First-principles data

PBEsol + non-self-consistent spin-orbit coupling on rescaled r²SCAN geometries gives a free-standing 1.03 nm thick (0001) film of Pd2Al3 [P-3m1, No. 164] (10 atomic layers thick, terminated on each side by Al 1.02 Å above the next Pd plane before relaxation, current in the [11-20] direction at 300 K) (remark: not checked against measurements) a ballistic conductance per width of 6.96 G₀/nm, a ballistic conductance per cross-sectional area of 0.524 ×10¹⁵ S/m², a ratio to the bulk's ballistic conductance per area of 0.943 and a ratio to the bulk's conductivity (at the same constant relaxation time) of 0.985.
RPBE gives Ta-vacancy-assisted migration of Ta-site Au in rocksalt TaC [Fm-3m, No. 225] (path: the lowest for long-range travel) (remark: not checked against measurements) a migration barrier of 3.89 eV.
RPBE on r²SCAN geometries gives an Si atom dissolved interstitially in amorphous Ni60Nb40 (initially placed in the largest voids and relaxed, averaged over sites) (remark: not checked against measurements; a learned potential made the glass) a solution energy (against bulk Si) of -1.05 eV and a solution energy at the easiest hop's saddle (against bulk Si) of 0.23 eV.
ωB97M-V//r²SCAN+rVV10 gives CF4 adsorbed on bare wurtzite-phase ZnO(10-10) (non-dissociative adsorption, θ = 0.75 nm⁻²) (remark: not checked against measurements) an adsorption energy (negative if bound) of -0.31 eV.
HSE06 hybrid DFT predicts that a Si vacancy with N in place of C beside it near the interface of SiO2 on the polar faces of 4H-SiC (interface 1 (SiO2 on the silicon face, (0001), of 4H-SiC), 3.2 Å into the 4H-SiC) (remark: one site in one model; the defect moves or rebonds away from this site; its rebonding leaves an atom further out short of a bond) has a net spin moment (charge state +1) of 0.00 μB.
PBEsol on r²SCAN geometries predicts that Li incorporated on the Si sublattice (Li_Si) in NbSi2 [P6_222, No. 180] (remark: not checked against measurements) has a solution energy (against bulk Li and bulk Si) of 1.42 eV.
B2GP-PLYP-D3(BJ)//ωB97X-D3(BJ) gives the gas-phase ion-pair formation e⁻ + MnCp(CO)(NH3) → Mn(CO)(NH3)⁺ + Cp⁻ + e⁻ (remark: not checked against measurements; a ground state's spin is unsure; spin-contaminated) a thermochemical threshold energy at 0 K of 6.79 eV.
r²SCAN ΔSCF gives an O atom (of a hydroxyl; neighbours Zn at 2.07 Å (which has 5 O), Zn at 2.07 Å (5 O), Zn at 2.11 Å (4 O); H at 0.969 Å; 0.97 Å from the defect) at interstitial H (charge -1; as a hydroxyl; nearest metals Zn at 2.4 Å, Zn at 2.5 Å, Zn at 2.6 Å, Zn at 2.6 Å and Zn at 2.8 Å) in a-Ga-Zn-O (cation ratio Ga:Zn = 1:5) (remark: a learned potential made the glass; it may ionize in a larger cell; metals trap two of the electrons, and in HSE06 such forms are almost never as stable as charge +1; includes a lasting rearrangement of the glass; without the cell's charged background, about 0.2 eV higher per unit of positive charge) a core-level O 1s binding-energy shift (relative to its element's mean in the defect-free film) of 1.08 eV.
DFT (PBEsol) predicts that Ir on Ta's site at the 1/2⟨111⟩ edge dislocation in Ta [Im-3m, No. 229] (dislocation with b = 1/2⟨111⟩ lying along ⟨112⟩ in the (110) slip plane, defect–image distance 8.0 Å along the line) (remark: the same calculation in r2SCAN missed its lab check) has a binding energy to the dislocation (positive if they attract) of 0.17 eV.
DFT (PBEsol) gives the band of the Hf-N stretch of N bonded to two C and Hf (mixed with the rock of CH3 bonded to N; one mode per cell) at the reacting site after the step Hf(NMe2)4 → Hf(NMe2)3* + NMe2* on clean Ir(111) (supercell cross-section 1.0 nm²) (remark: the product may have lower forms) a mean length of the stretching bonds of 2.054 Å.
PBEsol on HSE06 geometries gives Ba on Hf's site next to Sn on Hf's site in monoclinic HfO2 [P21/c] (charge -1, spin 1/2, about C1 symmetry, nucleus: Hf with 7 O at 2.02 to 2.32 Å, 2.11 Å from the atom with the most spin) (remark: the isotropic part lacks core polarization) an isotropic ¹⁷⁷Hf hyperfine coupling a of -9.04 MHz and an axial ¹⁷⁷Hf hyperfine coupling b (A∥ = a + 2b) of 0.84 MHz.
r2SCAN meta-GGA gives a Zn atom (bonded to 3 O; to 4 O without the defect; 3.00 Å from the defect) at an O vacancy (charge +2; the missing O was bonded to 2 In and 2 Zn; nearest metals Zn at 2.3 Å, Zn at 2.3 Å, In at 2.7 Å, In at 3.0 Å and Zn at 3.0 Å) in amorphous In-Zn oxide (In:Zn = 1:2) (remark: not checked against measurements; a learned potential made the glass; without the cell's charged background, about 0.2 eV higher per unit of positive charge; with the core hole its sign may differ) an initial-state Zn 1s binding-energy shift (relative to its element's mean in the defect-free film) of 0.70 eV and an initial-state Zn 1s binding-energy shift (relative to the same atom without the defect) of 0.51 eV.
r²SCAN+rVV10//rev-vdW-DF2 gives Co(CO)2* → Co(CO)* + CO* over CoAl(110) terminated by Al and Co, AlCl precoverage 5.5 nm⁻² (cell cross-section 0.91 nm^2) (remark: the same calculation in rev-vdW-DF2 missed its lab check on clean surfaces' barriers; no saddle, as the path falls straight to the products; the slab's lower magnetic state isn't used; the top lies below the separated reactants or products) an energy of the proposed path's top above the separately adsorbed products of 0.29 eV.
rev-vdW-DF2 predicts that RuH2(PF3)4 adsorbed on Ru(0001) precovered with 1.9 PF3 per nm² (1.59 nm² cell) (remark: an adsorbed state may be short-lived; it may split as it lands) has a net Bader charge on the adsorbate of -0.03 e, a work function change on adsorption of -0.61 eV and a highest harmonic wavenumber of the adsorbate of 1919 cm-1.
PBEsol on rescaled r²SCAN geometries gives I hopping between interstitial positions in Pt [Fm-3m, No. 225] (the diffusing iodine pushes a host platinum atom off its site and takes its place along the way) (remark: not checked against measurements; run without spin, though r2SCAN would give the crystal moments; the small cell strains the interstitial, raising its energy; the small cell strains the saddle, raising its energy) a migration barrier for diffusion in three dimensions (without zero-point energy) of 0.62 eV and a migration barrier for diffusion in three dimensions (with zero-point energy from r2SCAN) of 0.61 eV.
r2SCAN meta-GGA predicts that a Si dangling bond (backed by three O) with added F near the interface of SiO2 on Si(001) under 1.5% biaxial tension (3.6 angstroms inside the SiO2 (amorphous) from interface 2) (remark: one site in one model; shallow levels aren't counted; a lower structure may be missing) has a stable charge across the gap of Si of 0.00 e.
HSE06-D3(BJ)//r²SCAN+rVV10 with a ωB97M-V cluster correction gives the reaction O-AlEt2* + H2 → O-AlHEt* + C2H6 (co-reactant's ligand exchange; following O-H* + AlEt3 → O-AlEt2* + C2H6; the grafted Al is bonded to one O and one OH of the surface) on α-cristobalite SiO2(101) surface with 4.9 single silanol groups/nm² (slab area 1.63 nm² per cell) (remark: r2SCAN+rVV10 missed its lab check on barriers) an activation barrier (from the adsorbed state) of 1.79 eV, a transition-state energy (relative to the separated reactants) of 1.71 eV and a reverse barrier (from the adsorbed products) of 1.63 eV.
RPBE on rescaled r²SCAN geometries gives the Cu-O pair (Cu on Rh's site and interstitial O) in Rh [Fm-3m, No. 225] (supercell of 108 sites, pair distance 3.17 Å, 2 shared host neighbours, O with 4 neighbouring Rh) (remark: not checked against measurements) a binding energy (positive if they attract) of 0.048 eV.
HSE06 on r²SCAN geometries gives an In atom (bonded to 4 O; to 5 O without the defect; 2.23 Å from the defect) at an O vacancy (charge 0; the missing O was bonded to 2 In and 1 Ga; nearest metals Zn at 1.5 Å, Ga at 1.8 Å, In at 2.2 Å, In at 2.4 Å and In at 3.7 Å) in amorphous 1:2:1 indium-gallium-zinc oxide (remark: such values missed their lab check, which had only other elements; a learned potential made the glass) a quadrupole coupling C_Q of ¹¹⁵In of -271 MHz.
DFT (PBEsol) predicts that the band of the O-H stretch of hydrogen-bonded OH bonded to Si (one mode per cell) at the reacting site after the step O-H* + HfCl4 → O-HfCl3* + HCl on β-Si3N4(0001) (OH: 6.0 nm⁻², NH: 6.0 nm⁻²) (supercell cross-section 1.5 nm²) (remark: not checked against measurements; the product may have lower forms; rough, from few k-points) has an infrared intensity (per cell, summed over both in-plane directions) of 1200 km/mol.
LAK on r²SCAN geometries gives an In atom (bonded to 5 O at 2.02 to 2.24 Å) in a-In-Zn-O (cation ratio In:Zn = 2:1) (sample 8, generated by quenching, no defect introduced) (remark: such values missed their lab check, which had only other elements; a learned potential made the glass) a quadrupole coupling C_Q of ¹¹⁵In of 348 MHz.
DFT (PBEsol) predicts that antipolar orthorhombic Pbca HfO2 with a gadolinium cation fraction of 6.25% and a compensating oxygen-vacancy concentration of 1.56% of O sites (in-plane lattice fixed to the polar phase's (001) plane at -3% biaxial strain, most stable orientation of this phase, one Hf30Gd2O63 special quasirandom structure) (remark: not checked against measurements) has an energy relative to the polar Pca21 film of -77.7 meV per formula unit.
DD-PBE0 on HSE06 geometries predicts that Cl on O's site next to Hf on Zr's site in monoclinic ZrO2 [P21/c] (charge 0, spin 1/2, on the O site with 3 Zr at a mean 2.09 Å, about C1 symmetry, nucleus: Cl with 1 Hf at 2.42 Å, 2 Zr at 2.44 to 2.59 Å and 3 O at 2.65 to 2.70 Å, part of the defect, 2.44 Å from the atom with the most spin) (remark: the isotropic part lacks core polarization) has an isotropic ³⁵Cl hyperfine coupling a of -2.66 MHz and an axial ³⁵Cl hyperfine coupling b (A∥ = a + 2b) of 0.40 MHz.
r²SCAN+rVV10 predicts that diamond(100)-(2×1), with one H on each dimer atom, after replacing 15.8 H per nm² by Br (1.01 nm^2 surface supercell) (remark: a rebuilt layer, which a real surface needn't reach) has a mean Bader charge (added Br bonded to 1 C) of -0.04 e and a mean Br-C bond length (added Br bonded to 1 C) of 1.946 Å.
harmonic transition-state theory on rev-vdW-DF2 gives MoOCl4(ads) → MoOCl3(ads) + Cl(ads) on Mo(321) at a B precoverage of 16.2 nm⁻² (cell cross-section 1.11 nm^2) (remark: this method missed its lab check on clean surfaces' barriers; it may split as it lands; the search may have missed a lower arrangement of the layer; may be too fast, as any rise to the separated fragments isn't counted) a log10 of the forward rate constant in s⁻¹ (200 °C) of 12.4, a log10 of the forward rate constant in s⁻¹ (300 °C) of 12.4 and a log10 of the forward rate constant in s⁻¹ (400 °C) of 12.4.
PBEsol on r²SCAN geometries predicts that one impact of a neutral 25 eV Ar atom on F-dosed clean W(110), 14.2 F atoms/nm² (normal incidence at 0 K, aimed 0.1 Å off the highest W, the path missing an F 1.6 Å above the top by 1.27 Å and a second F 1.6 Å above the top by 1.48 Å) (remark: not checked against measurements; one trajectory, not a mean) has a lasting energy change (of the relaxed slab and whatever left it, at rest, over the untouched slab and the free projectile) of 10.22 eV.
r²SCAN ΔSCF predicts that an O atom (neighbours Zn at 2.03 Å (which has 4 O), In at 2.12 Å (5 O), In at 2.20 Å (6 O), In at 2.38 Å (5 O); 3.1 Å from the defect) at an O vacancy holding one H (charge +1; as H on metal; the missing O was bonded to 3 In; nearest metals In at 1.9 Å, In at 2.0 Å, In at 2.1 Å, In at 3.6 Å and In at 3.7 Å) in amorphous In-Zn oxide (In:Zn = 5:1) (remark: not checked against measurements; a learned potential made the glass; without the cell's charged background, about 0.2 eV higher per unit of positive charge) has a core-level O 1s binding-energy shift (relative to its element's mean in the defect-free film) of 0.19 eV.
RPBE on rescaled r²SCAN geometries gives a free-standing 1.06 nm thick (100) film of TiN [Fm-3m, No. 225] (5 layers of atoms, upper face decorated with ordered fluorine adatoms at an areal density of 5.6 nm⁻²) (remark: not checked against measurements) an adsorption energy per F atom (against ½ F2, negative if bound, without zero-point energy) of -3.90 eV.
PBEsol on HSE06 geometries predicts that N incorporated on the O sublattice adjacent to Li incorporated on the Mg sublattice (N_O–Li_Mg) in MgO [Fm-3m, No. 225] (charge 0, spin 1, about C2v symmetry, nucleus: O with 6 Mg at 2.09 to 2.13 Å, 2.96 Å from the atom with the most spin, mean of 4 alike) (remark: the sign means little, as η is near 1) has a quadrupole coupling eQVzz/h of ¹⁷O of -0.58 MHz.
rev-vdW-DF2 gives an ordered monolayer of the phosphonic acid C11H23O3P (R-PO(OH)2 → RPO3H* + ½ H2, R = undec-10-enyl) on bare Ag(111) (remark: this kind of calculation missed its lab check) a packing density with the lowest energy per molecule (out of 3.47, 3.97 and 4.63) of 3.97 molecules/nm².
r²SCAN+rVV10 gives an I atom (bonded to H, and to Cu of the surface) of intact adsorbed HI on clean Cu(111) (coverage 1.14 × 10¹⁴ cm⁻²) (remark: at best metastable, as a reacted form is lower) a bond length I-H of 1.63 Å, a bond length I-Cu (to the surface) of 2.73 Å and a height above the adsorbate-free surface's top heavy atom of 2.8 Å.
r2SCAN meta-GGA predicts that an O atom (of a hydroxyl; neighbours In at 2.15 Å (which has 5 O), In at 2.18 Å (7 O), In at 2.32 Å (5 O); H at 1.006 Å; 1.01 Å from the defect) at interstitial H (charge -1; as a hydroxyl; nearest metals Ga at 2.4 Å, In at 2.5 Å, In at 2.7 Å, In at 2.7 Å and In at 2.8 Å) in a-In-Ga-O (cation ratio In:Ga = 2:1) (remark: not checked against measurements; a learned potential made the glass; metals trap two of the electrons, and in HSE06 such forms are almost never as stable as charge +1; without the cell's charged background, about 0.2 eV higher per unit of positive charge; with the core hole its sign may differ) has an initial-state O 1s binding-energy shift (relative to its element's mean in the defect-free film) of 0.36 eV and an initial-state O 1s binding-energy shift (relative to the same atom without the defect) of 0.59 eV.